Relaxed structures from a DFT study of an adlayer of CO on Al-terminated Ni2Al3(10-11)

They can include metastable forms and reference structures, such as a clean host or a free molecule. Learned potentials proposed many of the starting structures, and made any amorphous part.

A slab (Al60C16Ni30O16), relaxed in rev-vdW-DF2 with the first 50 atoms held:
122
Lattice="11.7163 0 0 -5.5533 10.3166 0 0 0 27.5" pbc="T T F"
Al 5.361 1.13 6
Al 1.908 3.193 6
Al -1.546 5.256 6
Al 6.716 7.32 6
Al 3.262 9.383 6
Al 2.685 0.572 6.108
Al 8.154 1.882 6.054
Al -0.769 2.635 6.108
Al 4.7 3.946 6.054
Al 7.493 4.698 6.108
Al 1.246 6.009 6.054
Al 4.039 6.762 6.108
Al -2.208 8.072 6.054
Al 0.585 8.825 6.108
Al 6.055 10.136 6.054
Ni 9.837 0.777 7.418
Ni 6.383 2.841 7.418
Ni 2.929 4.904 7.418
Ni -0.524 6.967 7.418
Ni -3.978 9.031 7.418
Ni 7.162 0.221 7.528
Ni 3.708 2.284 7.528
Ni 0.254 4.348 7.528
Ni -3.2 6.411 7.528
Ni 5.063 8.474 7.528
Al 2.598 0.427 8.839
Al -0.856 2.49 8.839
Al 7.407 4.553 8.839
Al 3.953 6.617 8.839
Al 0.499 8.68 8.839
Al 5.391 1.179 8.892
Al 8.184 1.932 8.946
Al 1.937 3.243 8.892
Al 4.73 3.995 8.946
Al -1.517 5.306 8.892
Al 1.276 6.059 8.946
Al 6.746 7.369 8.892
Al -2.178 8.122 8.946
Al 3.292 9.433 8.892
Al 6.085 10.185 8.946
Ni 7.074 0.074 10.257
Ni 3.62 2.138 10.257
Ni 0.166 4.201 10.257
Ni -3.287 6.264 10.257
Ni 4.975 8.328 10.257
Ni 0.945 1.582 10.366
Ni 9.207 3.645 10.366
Ni 5.753 5.708 10.366
Ni 2.299 7.771 10.366
Ni -1.155 9.835 10.366
Al 1.197 5.924 11.641
Al -2.264 7.989 11.645
Al 5.998 10.043 11.642
Al 2.595 0.455 11.688
Al 5.437 1.244 11.706
Al 8.106 1.798 11.651
Al -0.831 2.535 11.745
Al 1.969 3.301 11.749
Al 4.648 3.845 11.676
Al 7.451 4.587 11.74
Al -1.468 5.38 11.714
Al 3.973 6.629 11.672
Al 6.783 7.424 11.712
Al 0.502 8.694 11.669
Al 3.327 9.491 11.7
Ni 5.699 5.542 13.115
Ni 2.219 7.622 13.14
Ni -1.262 9.712 13.127
Ni 9.862 0.813 13.214
Ni 0.806 1.431 13.176
Ni 6.43 2.922 13.234
Ni 9.139 3.461 13.208
Ni 2.971 5.001 13.189
Ni -0.466 7.068 13.211
Ni -3.927 9.093 13.193
Al 5.263 1.191 14.407
Al -1.56 5.301 14.434
Al 6.792 7.252 14.41
Al 3.269 9.36 14.415
Al 2.59 0.52 14.523
Al 8.009 1.678 14.502
Al 1.872 3.231 14.468
Al 1.19 5.923 14.526
Al 4.083 6.736 14.455
Al -2.25 8 14.535
Al 0.572 8.864 14.46
Al 5.977 9.926 14.487
Al 4.677 3.929 14.629
Al -0.906 2.455 14.699
Al 7.481 4.526 14.73
C 0.409 3.602 15.981
C 3.115 3.422 16.119
C 4.865 1.147 16.346
C -1.427 5.789 16.348
C 7.212 6.624 16.255
C 2.005 0.799 16.406
C 7.665 1.471 16.445
C 5.69 4.163 16.402
C 4.285 6.595 16.423
C 0.465 8.822 16.442
C 3.267 9.221 16.39
C 6.1 9.418 16.396
C 8.317 3.918 16.518
C 1.545 6.229 16.474
C -2.318 8.565 16.451
C 10.412 1.681 16.554
O 0.432 3.714 17.165
O 3.063 3.52 17.288
O 7.359 6.576 17.41
O 1.872 1.035 17.526
O 4.724 1.175 17.49
O -1.297 6.009 17.473
O 6.123 9.14 17.517
O 3.279 9.182 17.543
O 7.483 1.297 17.573
O 5.701 4.062 17.56
O 1.579 6.181 17.619
O 4.42 6.623 17.566
O -2.42 8.643 17.596
O 0.473 8.897 17.593
O 10.394 1.524 17.693
O 8.506 3.983 17.657

A slab (Al60C16Ni30O16), relaxed in rev-vdW-DF2 with the first 50 atoms held:
122
Lattice="11.7163 0 0 -5.5533 10.3166 0 0 0 27.5" pbc="T T F"
Al 5.361 1.13 6
Al 1.908 3.193 6
Al -1.546 5.256 6
Al 6.716 7.32 6
Al 3.262 9.383 6
Al 2.685 0.572 6.108
Al 8.154 1.882 6.054
Al -0.769 2.635 6.108
Al 4.7 3.946 6.054
Al 7.493 4.698 6.108
Al 1.246 6.009 6.054
Al 4.039 6.762 6.108
Al -2.208 8.072 6.054
Al 0.585 8.825 6.108
Al 6.055 10.136 6.054
Ni 9.837 0.777 7.418
Ni 6.383 2.841 7.418
Ni 2.929 4.904 7.418
Ni -0.524 6.967 7.418
Ni -3.978 9.031 7.418
Ni 7.162 0.221 7.528
Ni 3.708 2.284 7.528
Ni 0.254 4.348 7.528
Ni -3.2 6.411 7.528
Ni 5.063 8.474 7.528
Al 2.598 0.427 8.839
Al -0.856 2.49 8.839
Al 7.407 4.553 8.839
Al 3.953 6.617 8.839
Al 0.499 8.68 8.839
Al 5.391 1.179 8.892
Al 8.184 1.932 8.946
Al 1.937 3.243 8.892
Al 4.73 3.995 8.946
Al -1.517 5.306 8.892
Al 1.276 6.059 8.946
Al 6.746 7.369 8.892
Al -2.178 8.122 8.946
Al 3.292 9.433 8.892
Al 6.085 10.185 8.946
Ni 7.074 0.074 10.257
Ni 3.62 2.138 10.257
Ni 0.166 4.201 10.257
Ni -3.287 6.264 10.257
Ni 4.975 8.328 10.257
Ni 0.945 1.582 10.366
Ni 9.207 3.645 10.366
Ni 5.753 5.708 10.366
Ni 2.299 7.771 10.366
Ni -1.155 9.835 10.366
Al 8.103 1.802 11.63
Al -2.268 7.987 11.65
Al 2.603 0.431 11.693
Al 5.418 1.248 11.724
Al -0.846 2.524 11.707
Al 4.632 3.861 11.675
Al 7.434 4.577 11.673
Al -1.459 5.381 11.694
Al 1.209 5.908 11.67
Al 3.961 6.628 11.7
Al 6.79 7.425 11.715
Al 0.496 8.697 11.669
Al 3.315 9.493 11.712
Al 5.978 10.003 11.659
Al 1.956 3.274 11.881
Ni 0.794 1.381 12.98
Ni 2.214 7.654 13.149
Ni -1.275 9.7 13.143
Ni 9.825 0.835 13.236
Ni 6.484 2.948 13.154
Ni 9.176 3.47 13.194
Ni 5.693 5.572 13.151
Ni -0.467 7.065 13.194
Ni -3.939 9.08 13.248
Ni 2.946 5.014 13.313
Al 5.331 1.191 14.446
Al -1.52 5.299 14.406
Al 6.741 7.317 14.434
Al 3.278 9.379 14.444
Al 7.976 1.715 14.476
Al 4.768 3.884 14.548
Al 7.536 4.659 14.491
Al 4.044 6.755 14.526
Al -2.265 7.943 14.506
Al 0.544 8.872 14.454
Al 2.639 0.595 14.597
Al 1.182 6.03 14.594
Al 5.98 10.015 14.642
Al -1.003 2.514 14.741
C 0.835 1.428 14.887
Al 2.225 3.53 15.109
C 3.762 2.235 15.222
O 0.661 2.7 15.586
O 4.614 1.558 16.152
C -1.042 5.005 16.292
C 7.498 1.731 16.398
C 7.928 4.507 16.427
C 6.792 7.107 16.401
C 0.271 9.255 16.378
C 3.103 9.411 16.419
C 1.272 6.64 16.503
C 3.992 6.674 16.507
C -2.099 7.735 16.482
C 5.205 4.146 16.555
C 5.897 9.744 16.639
C 2.814 0.235 16.689
C 10.186 2.143 16.725
C 2.348 3.986 17.137
O -0.87 4.92 17.439
O 7.177 1.664 17.505
O 0.193 9.515 17.498
O 8.095 4.54 17.571
O 1.18 6.771 17.649
O 6.838 7.038 17.555
O -2.062 7.54 17.617
O 3.045 9.435 17.573
O 5.309 4.141 17.698
O 4.05 6.77 17.66
O 2.61 0.261 17.814
O 5.917 9.717 17.787
O 10.055 2.024 17.854
O 2.407 4.026 18.275

A slab (Al60C16Ni30O16), relaxed in rev-vdW-DF2 with the first 50 atoms held:
122
Lattice="11.7163 0 0 -5.5533 10.3166 0 0 0 27.5" pbc="T T F"
Al 5.361 1.13 6
Al 1.908 3.193 6
Al -1.546 5.256 6
Al 6.716 7.32 6
Al 3.262 9.383 6
Al 2.685 0.572 6.108
Al 8.154 1.882 6.054
Al -0.769 2.635 6.108
Al 4.7 3.946 6.054
Al 7.493 4.698 6.108
Al 1.246 6.009 6.054
Al 4.039 6.762 6.108
Al -2.208 8.072 6.054
Al 0.585 8.825 6.108
Al 6.055 10.136 6.054
Ni 9.837 0.777 7.418
Ni 6.383 2.841 7.418
Ni 2.929 4.904 7.418
Ni -0.524 6.967 7.418
Ni -3.978 9.031 7.418
Ni 7.162 0.221 7.528
Ni 3.708 2.284 7.528
Ni 0.254 4.348 7.528
Ni -3.2 6.411 7.528
Ni 5.063 8.474 7.528
Al 2.598 0.427 8.839
Al -0.856 2.49 8.839
Al 7.407 4.553 8.839
Al 3.953 6.617 8.839
Al 0.499 8.68 8.839
Al 5.391 1.179 8.892
Al 8.184 1.932 8.946
Al 1.937 3.243 8.892
Al 4.73 3.995 8.946
Al -1.517 5.306 8.892
Al 1.276 6.059 8.946
Al 6.746 7.369 8.892
Al -2.178 8.122 8.946
Al 3.292 9.433 8.892
Al 6.085 10.185 8.946
Ni 7.074 0.074 10.257
Ni 3.62 2.138 10.257
Ni 0.166 4.201 10.257
Ni -3.287 6.264 10.257
Ni 4.975 8.328 10.257
Ni 0.945 1.582 10.366
Ni 9.207 3.645 10.366
Ni 5.753 5.708 10.366
Ni 2.299 7.771 10.366
Ni -1.155 9.835 10.366
Al 8.101 1.784 11.631
Al 5.996 10.051 11.638
Al 2.592 0.457 11.679
Al 5.429 1.245 11.697
Al -0.844 2.531 11.741
Al 4.638 3.843 11.671
Al 7.446 4.572 11.723
Al 1.178 5.928 11.663
Al 3.972 6.623 11.662
Al 6.793 7.443 11.685
Al -2.242 7.968 11.66
Al 0.513 8.704 11.673
Al 3.333 9.489 11.703
Al 1.959 3.308 11.756
Al -1.498 5.336 11.856
Ni 9.063 3.417 13.137
Ni 5.721 5.545 13.104
Ni 2.253 7.643 13.132
Ni -1.261 9.725 13.124
Ni 9.878 0.792 13.221
Ni 0.788 1.45 13.192
Ni 6.386 2.903 13.199
Ni 2.985 5.005 13.191
Ni -3.917 9.11 13.181
Ni -0.418 7.114 13.261
Al 5.216 1.222 14.396
Al 7.935 1.571 14.442
Al 4.135 6.754 14.443
Al 6.854 7.237 14.385
Al 3.315 9.344 14.431
Al 2.583 0.565 14.502
Al 1.897 3.252 14.505
Al 0.619 8.936 14.464
Al 5.985 9.891 14.477
Al 4.662 3.934 14.621
Al 1.341 5.997 14.582
Al -2.254 8.103 14.568
Al -0.866 2.44 14.716
Al 7.39 4.514 14.674
Al -1.238 5.715 14.933
C -2.148 4.008 14.961
O 8.576 3.986 15.963
C 0.609 3.619 16.075
C 3.321 3.489 16.173
C 5.865 4.229 16.335
C 7.219 6.768 16.266
C 2.11 0.876 16.405
C 5.014 1.166 16.366
C 4.345 6.641 16.413
C 3.265 9.311 16.416
C 6.13 9.445 16.412
C 7.835 1.768 16.454
C 1.65 6.275 16.538
C -2.286 8.654 16.496
C 0.492 8.818 16.451
C 10.545 1.698 16.613
C -1.259 6.007 16.952
O 0.555 3.73 17.25
O 3.239 3.54 17.346
O 7.392 6.619 17.404
O 1.98 1.103 17.529
O 4.914 1.2 17.514
O 5.952 4.111 17.488
O 6.157 9.204 17.541
O 7.662 1.732 17.589
O 4.486 6.674 17.557
O -2.385 8.752 17.642
O 0.503 8.879 17.604
O 3.276 9.328 17.569
O 1.702 6.219 17.686
O 10.56 1.596 17.754
O -1.319 6.059 18.089

A slab (Al60C17Ni30O17), relaxed in rev-vdW-DF2 with the first 50 atoms held:
124
Lattice="11.7163 0 0 -5.5533 10.3166 0 0 0 27.5" pbc="T T F"
Al 5.361 1.13 6
Al 1.908 3.193 6
Al -1.546 5.256 6
Al 6.716 7.32 6
Al 3.262 9.383 6
Al 2.685 0.572 6.108
Al 8.154 1.882 6.054
Al -0.769 2.635 6.108
Al 4.7 3.946 6.054
Al 7.493 4.698 6.108
Al 1.246 6.009 6.054
Al 4.039 6.762 6.108
Al -2.208 8.072 6.054
Al 0.585 8.825 6.108
Al 6.055 10.136 6.054
Ni 9.837 0.777 7.418
Ni 6.383 2.841 7.418
Ni 2.929 4.904 7.418
Ni -0.524 6.967 7.418
Ni -3.978 9.031 7.418
Ni 7.162 0.221 7.528
Ni 3.708 2.284 7.528
Ni 0.254 4.348 7.528
Ni -3.2 6.411 7.528
Ni 5.063 8.474 7.528
Al 2.598 0.427 8.839
Al -0.856 2.49 8.839
Al 7.407 4.553 8.839
Al 3.953 6.617 8.839
Al 0.499 8.68 8.839
Al 5.391 1.179 8.892
Al 8.184 1.932 8.946
Al 1.937 3.243 8.892
Al 4.73 3.995 8.946
Al -1.517 5.306 8.892
Al 1.276 6.059 8.946
Al 6.746 7.369 8.892
Al -2.178 8.122 8.946
Al 3.292 9.433 8.892
Al 6.085 10.185 8.946
Ni 7.074 0.074 10.257
Ni 3.62 2.138 10.257
Ni 0.166 4.201 10.257
Ni -3.287 6.264 10.257
Ni 4.975 8.328 10.257
Ni 0.945 1.582 10.366
Ni 9.207 3.645 10.366
Ni 5.753 5.708 10.366
Ni 2.299 7.771 10.366
Ni -1.155 9.835 10.366
Al 8.101 1.78 11.632
Al 1.201 5.904 11.647
Al 0.503 8.678 11.646
Al -0.877 2.489 11.653
Al 4.633 3.839 11.713
Al 7.399 4.552 11.691
Al -1.464 5.378 11.673
Al 3.979 6.611 11.684
Al -2.315 8.003 11.656
Al 3.335 9.507 11.697
Al 6.035 10.005 11.676
Al 2.615 0.498 11.773
Al 5.426 1.219 11.788
Al 6.773 7.404 11.805
Al 1.969 3.291 11.871
Ni 0.78 1.496 12.984
Ni -1.2 9.677 13.03
Ni 9.117 3.47 13.114
Ni 2.246 7.624 13.066
Ni 6.446 2.876 13.245
Ni 5.688 5.558 13.221
Ni -0.517 7.046 13.18
Ni -3.914 9.133 13.209
Ni 9.936 0.803 13.259
Ni 2.978 5.032 13.288
Al 8.086 1.68 14.45
Al -1.628 5.335 14.36
Al 0.697 8.757 14.395
Al 3.419 9.318 14.38
Al 1.131 5.967 14.499
Al -0.934 2.701 14.552
Al 7.541 4.545 14.557
Al 3.966 6.745 14.558
Al 4.762 3.906 14.665
Al 6.625 7.078 14.736
Al -2.174 8.016 14.688
Al 5.354 1.267 14.76
C 0.97 2.225 14.755
Al 6.109 10.145 14.791
C -1.297 9.847 14.945
Al 2.274 3.577 15.105
C -4.091 8.71 15.135
C 3.797 2.317 15.618
O 0.067 9.896 15.649
O 1.057 1.101 15.662
Al 2.785 0.52 15.925
C -1.106 5.018 16.235
C 2.718 9.302 16.225
C 1.14 6.755 16.334
C 7.838 1.784 16.431
O -3.653 9.242 16.362
O 4.923 2.029 16.46
C -1.225 2.295 16.542
C 7.887 4.439 16.512
C 3.826 6.787 16.539
C 5.119 4.246 16.745
C 6.582 6.791 16.74
C -1.99 7.778 16.783
C 5.52 9.652 16.761
C 2.025 4.008 17.104
O -0.913 4.985 17.383
O 2.442 9.334 17.35
O 7.563 1.678 17.545
O 0.966 7.007 17.452
O -1.09 2.236 17.682
O 8.102 4.486 17.65
O 3.798 6.916 17.69
O 6.797 7.011 17.849
C 3.507 0.805 17.895
O 5.108 4.4 17.882
O -1.763 7.723 17.899
O 5.239 9.501 17.857
O 1.991 4.056 18.247
O 3.693 1.036 18.991

A slab (Al60C17Ni30O17), relaxed in rev-vdW-DF2 with the first 50 atoms held:
124
Lattice="11.7163 0 0 -5.5533 10.3166 0 0 0 27.5" pbc="T T F"
Al 5.361 1.13 6
Al 1.908 3.193 6
Al -1.546 5.256 6
Al 6.716 7.32 6
Al 3.262 9.383 6
Al 2.685 0.572 6.108
Al 8.154 1.882 6.054
Al -0.769 2.635 6.108
Al 4.7 3.946 6.054
Al 7.493 4.698 6.108
Al 1.246 6.009 6.054
Al 4.039 6.762 6.108
Al -2.208 8.072 6.054
Al 0.585 8.825 6.108
Al 6.055 10.136 6.054
Ni 9.837 0.777 7.418
Ni 6.383 2.841 7.418
Ni 2.929 4.904 7.418
Ni -0.524 6.967 7.418
Ni -3.978 9.031 7.418
Ni 7.162 0.221 7.528
Ni 3.708 2.284 7.528
Ni 0.254 4.348 7.528
Ni -3.2 6.411 7.528
Ni 5.063 8.474 7.528
Al 2.598 0.427 8.839
Al -0.856 2.49 8.839
Al 7.407 4.553 8.839
Al 3.953 6.617 8.839
Al 0.499 8.68 8.839
Al 5.391 1.179 8.892
Al 8.184 1.932 8.946
Al 1.937 3.243 8.892
Al 4.73 3.995 8.946
Al -1.517 5.306 8.892
Al 1.276 6.059 8.946
Al 6.746 7.369 8.892
Al -2.178 8.122 8.946
Al 3.292 9.433 8.892
Al 6.085 10.185 8.946
Ni 7.074 0.074 10.257
Ni 3.62 2.138 10.257
Ni 0.166 4.201 10.257
Ni -3.287 6.264 10.257
Ni 4.975 8.328 10.257
Ni 0.945 1.582 10.366
Ni 9.207 3.645 10.366
Ni 5.753 5.708 10.366
Ni 2.299 7.771 10.366
Ni -1.155 9.835 10.366
Al 8.121 1.768 11.621
Al 5.431 1.245 11.703
Al -0.859 2.485 11.681
Al 4.628 3.847 11.667
Al 7.424 4.574 11.664
Al -1.456 5.383 11.675
Al 1.201 5.905 11.656
Al 3.962 6.63 11.693
Al -2.289 8.009 11.669
Al 0.493 8.691 11.666
Al 3.332 9.489 11.714
Al 6.02 10.002 11.713
Al 2.63 0.487 11.766
Al 6.787 7.421 11.781
Al 1.961 3.284 11.853
Ni 0.817 1.451 13.008
Ni 6.502 2.919 13.131
Ni 9.135 3.471 13.096
Ni 5.664 5.534 13.117
Ni 2.204 7.623 13.126
Ni -0.489 7.054 13.188
Ni -1.241 9.683 13.157
Ni 9.903 0.772 13.282
Ni 2.953 5.016 13.27
Ni -3.87 9.176 13.328
Al 5.391 1.161 14.397
Al 8.031 1.675 14.426
Al -1.595 5.3 14.363
Al 0.582 8.851 14.444
Al 3.319 9.317 14.412
Al 7.546 4.541 14.525
Al 1.143 5.965 14.537
Al -0.992 2.645 14.572
Al 4.805 3.879 14.558
Al 3.95 6.694 14.573
Al 6.574 7.048 14.572
Al -2.164 7.936 14.612
Al 2.613 0.685 14.784
C 0.885 2.191 14.822
Al 5.988 10.066 14.9
Al 2.276 3.514 15.031
C 3.862 2.222 15.222
C -4.138 8.615 15.204
O 0.957 1.021 15.708
O 4.845 1.669 16.102
C -0.976 4.883 16.19
C 7.637 1.628 16.372
O -3.866 8.926 16.441
C 0.307 9.212 16.365
C 3.059 9.256 16.37
C 10.327 2.177 16.539
C 8.006 4.301 16.452
C 1.28 6.545 16.451
C 6.532 6.495 16.529
C 5.207 4.067 16.621
C 3.956 6.559 16.561
C -1.98 7.635 16.642
C 3.179 0.299 16.866
C 2.194 3.717 17.093
C 5.808 9.578 17.079
O -0.767 4.776 17.333
O 7.347 1.53 17.483
O 2.974 9.256 17.523
O 0.267 9.457 17.491
O 8.22 4.314 17.59
O 1.181 6.659 17.597
O 6.797 6.711 17.635
O 10.351 2.031 17.675
O 3.932 6.642 17.718
O -1.823 7.335 17.735
O 5.254 4.014 17.765
O 3.139 0.399 18.003
O 2.126 3.567 18.22
O 5.683 9.448 18.202

A slab (Al60C17Ni30O17), relaxed in rev-vdW-DF2 with the first 50 atoms held:
124
Lattice="11.7163 0 0 -5.5533 10.3166 0 0 0 27.5" pbc="T T F"
Al 5.361 1.13 6
Al 1.908 3.193 6
Al -1.546 5.256 6
Al 6.716 7.32 6
Al 3.262 9.383 6
Al 2.685 0.572 6.108
Al 8.154 1.882 6.054
Al -0.769 2.635 6.108
Al 4.7 3.946 6.054
Al 7.493 4.698 6.108
Al 1.246 6.009 6.054
Al 4.039 6.762 6.108
Al -2.208 8.072 6.054
Al 0.585 8.825 6.108
Al 6.055 10.136 6.054
Ni 9.837 0.777 7.418
Ni 6.383 2.841 7.418
Ni 2.929 4.904 7.418
Ni -0.524 6.967 7.418
Ni -3.978 9.031 7.418
Ni 7.162 0.221 7.528
Ni 3.708 2.284 7.528
Ni 0.254 4.348 7.528
Ni -3.2 6.411 7.528
Ni 5.063 8.474 7.528
Al 2.598 0.427 8.839
Al -0.856 2.49 8.839
Al 7.407 4.553 8.839
Al 3.953 6.617 8.839
Al 0.499 8.68 8.839
Al 5.391 1.179 8.892
Al 8.184 1.932 8.946
Al 1.937 3.243 8.892
Al 4.73 3.995 8.946
Al -1.517 5.306 8.892
Al 1.276 6.059 8.946
Al 6.746 7.369 8.892
Al -2.178 8.122 8.946
Al 3.292 9.433 8.892
Al 6.085 10.185 8.946
Ni 7.074 0.074 10.257
Ni 3.62 2.138 10.257
Ni 0.166 4.201 10.257
Ni -3.287 6.264 10.257
Ni 4.975 8.328 10.257
Ni 0.945 1.582 10.366
Ni 9.207 3.645 10.366
Ni 5.753 5.708 10.366
Ni 2.299 7.771 10.366
Ni -1.155 9.835 10.366
Al 8.114 1.775 11.614
Al 0.493 8.686 11.65
Al 5.428 1.251 11.7
Al -0.86 2.501 11.681
Al 4.616 3.866 11.673
Al 7.421 4.571 11.651
Al -1.452 5.374 11.67
Al 1.228 5.892 11.656
Al -2.272 7.992 11.671
Al 3.302 9.488 11.747
Al 5.976 10.017 11.721
Al 2.622 0.478 11.773
Al 3.991 6.687 11.764
Al 6.791 7.42 11.777
Al 1.964 3.28 11.871
Ni 0.809 1.437 13.01
Ni 6.482 2.936 13.121
Ni 9.12 3.482 13.1
Ni 5.679 5.533 13.125
Ni -0.445 7.022 13.149
Ni 2.177 7.628 13.135
Ni -1.241 9.683 13.136
Ni 9.842 0.847 13.224
Ni 2.974 5.049 13.313
Ni -3.828 9.135 13.438
Al -1.572 5.277 14.339
Al 5.368 1.168 14.384
Al 7.995 1.682 14.417
Al 0.603 8.884 14.406
Al 7.531 4.621 14.458
Al 6.524 7.188 14.517
Al 3.326 9.323 14.457
Al -1.039 2.607 14.613
Al 4.811 3.885 14.576
Al 1.14 5.997 14.581
Al -1.995 7.906 14.617
Al 2.575 0.74 14.804
C 0.863 2.221 14.824
Al 3.892 6.672 14.756
Al 5.953 10.167 14.775
Al 2.265 3.535 15.059
C 4.993 8.32 15.148
C 3.855 2.236 15.236
C -3.902 8.746 15.246
O 0.923 1.04 15.72
O 4.832 1.637 16.099
C -0.912 4.779 16.131
O 5.229 9.233 16.202
C 0.286 9.188 16.336
C 7.63 1.758 16.375
C 7.977 4.486 16.399
C 1.177 6.553 16.505
O -3.954 8.942 16.454
C 10.392 1.986 16.614
C 5.217 4.061 16.631
C 6.419 6.588 16.552
C -1.839 7.445 16.569
C 3.104 9.389 16.574
C 3.756 6.373 16.748
C 3.179 0.346 16.919
C 2.169 3.692 17.125
O -0.739 4.604 17.276
O 7.327 1.689 17.484
O 8.245 4.471 17.523
O 0.201 9.46 17.455
O 10.403 1.747 17.728
O 1.034 6.641 17.651
O 6.575 6.854 17.661
O -1.846 7.202 17.689
O 2.935 9.387 17.705
O 5.289 3.976 17.773
O 3.776 6.512 17.895
O 3.139 0.474 18.052
O 2.12 3.541 18.253

A slab (Al60C18Ni30O18), relaxed in rev-vdW-DF2 with the first 50 atoms held:
126
Lattice="11.7163 0 0 -5.5533 10.3166 0 0 0 27.5" pbc="T T F"
Al 5.361 1.13 6
Al 1.908 3.193 6
Al -1.546 5.256 6
Al 6.716 7.32 6
Al 3.262 9.383 6
Al 2.685 0.572 6.107
Al 8.154 1.882 6.054
Al -0.769 2.635 6.107
Al 4.7 3.946 6.054
Al 7.493 4.698 6.107
Al 1.246 6.009 6.054
Al 4.039 6.762 6.107
Al -2.208 8.072 6.054
Al 0.585 8.825 6.107
Al 6.055 10.136 6.054
Ni 9.837 0.777 7.418
Ni 6.383 2.841 7.418
Ni 2.929 4.904 7.418
Ni -0.524 6.967 7.418
Ni -3.978 9.031 7.418
Ni 7.162 0.221 7.528
Ni 3.708 2.284 7.528
Ni 0.254 4.348 7.528
Ni -3.2 6.411 7.528
Ni 5.063 8.474 7.528
Al 2.598 0.427 8.839
Al -0.856 2.49 8.839
Al 7.407 4.553 8.839
Al 3.953 6.617 8.839
Al 0.499 8.68 8.839
Al 5.391 1.179 8.892
Al 8.184 1.932 8.946
Al 1.937 3.243 8.892
Al 4.73 3.995 8.946
Al -1.517 5.306 8.892
Al 1.276 6.059 8.946
Al 6.746 7.369 8.892
Al -2.178 8.122 8.946
Al 3.292 9.433 8.892
Al 6.085 10.185 8.946
Ni 7.074 0.074 10.257
Ni 3.62 2.138 10.257
Ni 0.166 4.201 10.257
Ni -3.287 6.264 10.257
Ni 4.975 8.328 10.257
Ni 0.945 1.582 10.366
Ni 9.207 3.645 10.366
Ni 5.753 5.708 10.366
Ni 2.299 7.771 10.366
Ni -1.155 9.835 10.366
Al 8.102 1.792 11.65
Al 4.583 3.866 11.644
Al 7.415 4.552 11.643
Al 1.238 5.888 11.641
Al 5.421 1.252 11.732
Al -0.86 2.49 11.682
Al -1.457 5.374 11.685
Al 3.987 6.691 11.749
Al 6.822 7.436 11.682
Al -2.236 7.978 11.69
Al 0.492 8.688 11.654
Al 5.983 10.028 11.732
Al 2.617 0.455 11.774
Al 3.308 9.499 11.759
Al 1.937 3.267 11.856
Ni 5.662 5.511 13.023
Ni 0.835 1.423 13.056
Ni 9.136 3.51 13.144
Ni 2.976 5.027 13.14
Ni 2.178 7.657 13.131
Ni 6.419 2.962 13.177
Ni -0.395 7.003 13.183
Ni -1.231 9.701 13.174
Ni 9.86 0.867 13.252
Ni -3.78 9.07 13.46
Al 6.464 7.273 14.244
Al 7.463 4.703 14.417
Al -1.521 5.259 14.406
Al 0.641 8.9 14.415
Al 5.415 1.166 14.462
Al 8.031 1.764 14.474
Al 3.335 9.337 14.494
Al -0.868 2.618 14.568
Al 4.59 3.881 14.611
Al 1.167 5.984 14.627
Al 3.971 6.665 14.67
Al -1.909 7.91 14.67
Al 2.666 0.679 14.797
Al 5.968 10.067 14.781
C 1.011 2.062 14.922
C 2.715 4.797 15.129
C 4.989 8.261 15.15
C -3.89 8.473 15.255
C 3.986 2.153 15.567
O 0.976 0.795 15.765
O 3.997 5.273 15.85
Al 2.294 3.111 15.912
O 5.034 1.488 16.236
O 5.267 9.116 16.243
C -1.341 4.919 16.341
C 7.41 5.294 16.293
C 7.814 2.218 16.433
C 0.538 9.162 16.384
C 10.519 2.096 16.538
O -4.007 8.557 16.468
C 1.224 6.468 16.599
C -1.601 7.666 16.649
C 3.333 9.648 16.607
C 3.271 0.093 16.927
O 7.404 5.668 17.387
O -1.259 4.79 17.496
O 0.557 9.43 17.507
O 7.574 2.316 17.553
O 10.598 1.866 17.658
O 1.378 6.417 17.74
O 3.192 9.879 17.724
O -1.556 7.48 17.782
C 1.675 3.09 17.887
O 3.204 0.202 18.062
C 4.54 3.653 18.578
C 5.16 7.483 18.706
O 1.351 3.014 18.97
O 5.507 3.959 19.082
O 5.901 8.036 19.363
C 2.564 5.839 20.671
O 2.328 6.857 21.108
